DFT results

Q: What does transition-state theory on r2SCAN+rVV10 give for the reaction [C4H9S]* + MoO2Cl2 → Cl* + [C4H9S]MoO2Cl at a full inhibitor layer of butanethiol (bound by BuSH → C4H9S* + ½ H2; 5.7 per nm²), less one molecule per cell, on clean Ir(111) surface (surface cell area 1.59 nm², p = 10 Pa) (remark: not checked against measurements; from a constrained structure, not a true saddle; the adsorbed precursor is ionized, so this holds only at about one per cell; the products lie above the transition state; the top may be a constrained point on the way into the layer; with estimated vibrations)?
A: The log₁₀ of the Arrhenius prefactor for the surface reaction starting from the adsorbed state, in s⁻¹, at 400 °C is 12.2 and the log10 of the surface reaction rate constant relative to the adsorbed state, k in s⁻¹, T = 400 °C is 7.2.